Calculations on Cd₄S₂SeTe [R3m] with HSE06 yield a heat of formation of -0.7 eV/atom.
With MS-PBEl, we obtain for HfWGe₂Si₂ [P4mm] a heat of formation of -0.2 eV/atom.
With optPBE-vdW, we obtain for Ba₃RhO₆ [C2/m] (remark: not the ground state) a heat of formation of -2.2 eV/atom.
Calculations on Ba₂ZrPdO₆ [Fm3̄m] with LDA (remark: doubtful: it includes the strain energy of another functional's geometry) yield a heat of formation of -2.7 eV/atom.
With GGA-PBEsol, we obtain for Pt4SiGe [Imma] a heat of formation of -0.5 eV/atom.
With optB86b-vdW, we obtain for Ca2PtO4 [Pbam] a heat of formation of -2.2 eV/atom.
Calculations on Rb₂ThAu₂S₄ [C2/m] with r²SCAN yield a heat of formation of -1.3 eV/atom.
Calculations on InGeS₃ [P3̄1m] with r2SCAN+D3(BJ) yield a heat of formation of -0.6 eV/atom.
Calculations on BaCa₂ZnO₄ [Cmmm] with MACE-MPA-0 (machine-learned potential) yield a heat of formation of -2.4 eV/atom.
With GGA-PBEsol, we obtain for BaAu₄ZnIn [I4̄m2] a heat of formation of -0.4 eV/atom.
With LDA, we obtain for CsHSe [Ama2] a heat of formation of -0.8 eV/atom. Measurements on CsHSe (Pm-3m) find a formation enthalpy of -36.7 kcal/mol (298 K).
Calculations on SrPbAlNbO₆ [F4̄3m] with HSE06 yield a heat of formation of -2.7 eV/atom.
Calculations on Y₄Cu₄O₄SSe₃ [P4mm] with GGA-PBEsol yield a heat of formation of -2.0 eV/atom.
Calculations on BaCa [Cmmm] with r2SCAN+D3(BJ) yield a heat of formation of 0.0 eV/atom.
With rVV10, we obtain for AuBrCl [P2₁/m] a heat of formation of -0.3 eV/atom.
Calculations on Ga₃Al₂N₄P [Cm] with r2SCAN+SOC (remark: doubtful: it includes the strain energy of another functional's geometry) yield a heat of formation of -0.8 eV/atom.